Computed values

When Hf3Pd2Sn3 (P-62m) is calculated with DFT-HSE06, the volume per atom is 20 A^3/atom.
We ran vdW-DF-cx on Sr2NiWO6 (I4/m) (under uniaxial strain of +2% in the [001] direction) (remark: doubtful) and found that its harmonic average of the effective mass of holes over crystal directions is 0.776 m_0.